First-principles data

compound; symmetry; case; theory; ionization potential [eV]
Cu2Al2Te3Se; C2, monoclinic; (110)-oriented surface, outermost layer Cu, subsurface Te and Cu, from the bulk band edges; r²SCAN+rVV10; 5.0
Ca3SiN3F; C2/c, monoclinic; (010)-oriented surface, outermost layer 2 Ca, subsurface 2 N, from the bulk band edges; r2SCAN meta-GGA; 2.5
Bi4As2S3; P-3m1, trigonal; (0001)-oriented surface, outermost layer S, subsurface Bi, from the bulk band edges; HSE06 hybrid DFT; 6.1
ZnZr(SO4)3; R3c, rhombohedral; (11-20)-oriented surface, outermost layer 4 O, subsurface S and S, from the bulk band edges; HSE06 hybrid DFT; 10.7
Ba2SrWO6; R-3, rhombohedral; (01-12)-oriented surface, outermost layer 2 O, subsurface SrW, from the bulk band edges; r2SCAN meta-GGA; 5.6
Sr5Zr3F22; P21212; (011) surface, ending in F over 2 F, F and F, from the bulk band edges; HSE06 hybrid DFT; 10.0
PbSb2Te4; R-3m, rhombohedral; (10-110)-oriented surface, outermost layer Te, subsurface Sb, from the bulk band edges; r²SCAN+rVV10; 4.5
Sr2Cu(BO3)2; P21/c; (001) surface, ending in 2 O over SrB, from the bulk band edges; HSE06 hybrid DFT; 5.8
CuSiF6·4H2O; P2_1/c, monoclinic; (010)-oriented surface, outermost layer H, subsurface H and O, from the bulk band edges; HSE06 hybrid DFT; 8.0
CdZnTe2; P3m1, trigonal; (10-12)-oriented surface, outermost layer a half layer of Te, subsurface Cd, from the bulk band edges; HSE06 hybrid DFT; 5.9
CsSH; I4/m; (211) surface, ending in H over Cs2S2, from the bulk band edges; r²SCAN+rVV10; 4.6
La2WO6; Pmn21; (010) surface, ending in O over 2 O, from the bulk band edges; r2SCAN meta-GGA; 6.5